First-principles data

COOH adsorbed on Rh(111) precovered with 1.3 hfac per nm² (1.57 nm² cell, hfac: hexafluoroacetylacetonate) was studied in rev-vdW-DF2, where its shortest bond from adsorbate O to surface Rh equals 2.15 Å, its shortest bond from adsorbate C to surface Rh equals 1.98 Å, its longest O-C bond length within the adsorbate equals 1.31 Å and its O-H bond length within the adsorbate equals 1.00 Å.